Simulation summary

a-In–Ga–Zn–O with cation ratio In:Ga:Zn = 3:2:1, O atom (bonded to 3 In and 1 Ga at 1.98 to 2.31 Å), defect-free quenched configuration #5; LAK on r2SCAN geometries (remark: such values missed their lab check; a learned potential made the glass); quadrupole coupling C_Q of ¹⁷O 1.81 MHz